{"formula": "TiNb2Ge", "sg": "Cmcm", "xc": "HSE12s", "N(E) within ~0.4 eV of E_F [states/eV per atom]": 0.569, "E_mix (ref. Ti3Ge and Nb3Ge, both Cmcm) [meV atom⁻¹]": 62.15}
{"formula": "Ti2TaZn6 intermetallic", "sg": "#191", "case": "neutral Ta-on-Zn antisite defect, 27-atom cell", "xc": "DFT (LDA)", "N(E) within ~0.4 eV of E_F [states/eV per atom]": 0.724}
{"formula": "strontium rhodium cobalt silicide (SrRhCoSi2)", "sg": "#119", "case": "neutral Rh-on-Co antisite defect, 25-atom cell", "xc": "v2-sregTM", "N(E) within ~0.4 eV of E_F [states/eV per atom]": 0.393}
{"formula": "Cu2HgSnSeTe3", "sg": "#8", "xc": "DFT-PBEsol", "N(E) within ~0.4 eV of E_F [states/eV per atom]": 0.155}
{"formula": "CaAuBi", "sg": "Cmc21", "case": "Pb substituting for Au, 1 in 8", "xc": "DFT-HSE06", "N(E) within ~0.4 eV of E_F [states/eV per atom]": 0.236}
{"formula": "ordered PtSe1.2Te0.8", "sg": "#2", "case": "Se-site Br (site 2 of 3), 1 in 12", "xc": "rVV10", "N(E) within ~0.4 eV of E_F [states/eV per atom]": 0.391}
{"formula": "scandium germanide (Sc5Ge3)", "sg": "#193", "case": "Sc-site W (8-fold site), 1 in 20", "xc": "DFT-r2SCAN", "N(E) within ~0.4 eV of E_F [states/eV per atom]": 0.587}
{"formula": "In3Al2N3As2", "sg": "#8", "case": "neutral interstitial F atom, 30-atom cell", "xc": "DFT-PBEsol", "N(E) within ~0.4 eV of E_F [states/eV per atom]": 0.071}
{"formula": "Ca3Pd2Ag intermetallic", "sg": "#123", "xc": "DFT-PBEsol", "N(E) within ~0.4 eV of E_F [states/eV per atom]": 0.406}
{"formula": "Sr3LaPt8 intermetallic", "sg": "#8", "case": "neutral Pt vacancy (site 1 of 4), 36-atom cell", "xc": "r²SCAN+D3(BJ)+SOC", "N(E) within ~0.4 eV of E_F [states/eV per atom]": 0.552}
{"formula": "Nb2Ru2Au intermetallic", "sg": "#127", "case": "Au-site Pt, 1 in 6", "xc": "DFT-r2SCAN", "N(E) within ~0.4 eV of E_F [states/eV per atom]": 0.586}
{"formula": "Ta2WCN2", "sg": "P1", "case": "neutral W vacancy, 36-atom cell", "xc": "DFT-PBEsol", "N(E) within ~0.4 eV of E_F [states/eV per atom]": 0.238}